Relaxed structures from a DFT study of these cases:
- the C-O pair (interstitial C and interstitial O) in W (Im-3m); 108-site supercell
- interstitial C in W (Im-3m); 108-site supercell
- interstitial O in W (Im-3m); 108-site supercell

They can include metastable forms, forms that only their symmetry keeps from distorting, and reference structures, such as a clean host or a free molecule. Many lattices were held, and may come from another functional. Learned potentials proposed many of the starting structures, and made any amorphous part.

A supercell with interstitial C and interstitial O (1 C, 1 O and 108 W atoms), relaxed in r2SCAN:
110
Lattice="-9.5195 0 -9.5195 9.5195 -9.5195 0 -9.5195 -9.5195 0" pbc="T T T"
W -12.702 -9.492 -9.516
W -3.182 -9.547 -9.516
W -10.823 -14.279 -8.011
W -7.893 -14.279 -7.962
W -4.975 -4.76 -7.99
W -7.898 -17.508 -7.904
W -4.764 -14.279 -7.934
W -14.288 -11.105 -7.934
W -7.898 -11.05 -7.904
W -4.756 -11.107 -7.928
W -1.594 -11.128 -7.926
W -11.127 -11.045 -7.908
W -1.607 -7.994 -7.908
W -14.276 -7.932 -7.928
W -11.113 -7.911 -7.926
W -7.938 -7.916 -7.927
W -4.768 -7.934 -7.934
W -11.123 -4.76 -7.922
W -7.983 -4.76 -7.931
W -7.938 -1.603 -7.927
O -3.129 -4.76 -7.361
W -6.34 -15.868 -6.346
W -3.177 -15.86 -6.343
W -9.503 -12.664 -6.34
W -6.34 -12.691 -6.346
W -3.177 -12.698 -6.343
W -0.006 -12.699 -6.335
W -12.685 -12.589 -6.294
W -12.7 -9.496 -6.336
W -9.518 -9.494 -6.337
W -6.338 -9.51 -6.339
W -3.181 -9.543 -6.336
W 0.001 -9.545 -6.337
W -3.166 -6.45 -6.294
W 0.017 -6.375 -6.34
W -9.525 -6.34 -6.335
W -6.354 -6.349 -6.339
W -6.354 -3.17 -6.339
W -6.338 -0.009 -6.339
W -4.76 -17.448 -4.755
W -7.924 -14.279 -4.772
W -4.76 -14.279 -4.76
W -7.928 -11.104 -4.756
W -4.76 -11.11 -4.755
W -1.59 -11.109 -4.757
W 1.587 -11.104 -4.758
W -11.11 -7.93 -4.757
W -7.932 -7.935 -4.758
W 1.592 -7.935 -4.756
W -1.586 -14.279 -4.743
W -11.101 -11.088 -4.743
W -1.581 -7.951 -4.743
W -4.767 -7.949 -4.745
W -7.944 -4.76 -4.744
W -4.778 -4.76 -4.724
W -1.559 -4.76 -4.732
W -4.767 -1.571 -4.745
W -6.344 -15.862 -3.181
W -3.172 -15.859 -3.181
W -6.344 -12.697 -3.181
W -3.172 -12.7 -3.181
W 0.003 -12.669 -3.177
W 3.174 -12.688 -3.171
W -9.516 -9.537 -3.18
W -6.34 -9.535 -3.181
W -3.182 -9.517 -3.176
W 0.004 -9.502 -3.18
W 3.179 -9.504 -3.181
W 6.338 -9.522 -3.176
W -9.517 -6.37 -3.177
W -6.346 -6.351 -3.171
W -3.176 -6.346 -3.17
W 0 -6.342 -3.178
W -3.176 -3.174 -3.17
W 0 -3.177 -3.178
W -1.615 -17.501 -1.611
W -4.749 -14.279 -1.588
W -1.561 -14.279 -1.561
W 1.573 -14.279 -1.574
W -7.936 -11.118 -1.598
W -4.759 -11.11 -1.588
W -1.615 -11.058 -1.611
W 1.619 -11.051 -1.617
W 4.762 -11.102 -1.588
W -7.9 -7.988 -1.617
W -4.758 -7.937 -1.588
W -1.593 -7.917 -1.589
W 1.583 -7.921 -1.598
W 4.761 -7.929 -1.588
W -4.772 -4.76 -1.585
W -1.598 -4.76 -1.589
W 1.576 -4.76 -1.602
W -1.593 -1.602 -1.589
C 0.075 -14.279 -0.061
W -3.176 -12.636 -0.053
W 6.344 -6.403 -0.053
W 0.023 -16.224 -0.009
W 3.181 -12.666 -0.003
W 6.336 -12.699 0
W 0.023 -12.334 -0.009
W -6.338 -9.542 -0.003
W 3.181 -9.497 -0.003
W -0.004 -9.435 -0.001
W -6.339 -6.373 -0.003
W 3.138 -6.351 -0.023
W -3.184 -6.34 0
W -0.011 -6.331 -0.003
W -0.011 -3.189 -0.003
W 3.138 -3.168 -0.023
W -0.004 -0.085 -0.001
